DFT results

compound  symmetry  system  theory  remark  relaxed ΔW_sep per Li atom (bulk-to-surface E_seg, negative if embrittling) [eV]  relaxed (W_sep − W_sep,pure)/W_sep,pure [%]
Al  Fm-3m  cleavage fracture on a (111) plane decorated with Li_Al substitutional defects, Li areal density 3.63 nm⁻², i.e. 1 per 4 in-plane primitive cells, uncharged cell, interlayer spacing 2.30 Å at the cut  RPBE on rescaled r2SCAN geometries  the same calculation in r2SCAN missed its lab check  -0.19  -7.2
Rh  Fm-3m  cleavage fracture on a (111) plane decorated with Li_Rh substitutional defects, Li areal density 4.0 nm⁻², i.e. 1 per 4 in-plane primitive cells, uncharged cell, interlayer spacing 2.19 Å at the cut  PBEsol on rescaled r2SCAN geometries  the same calculation in r2SCAN missed its lab check; may be of another magnetic state  -0.45  -5.9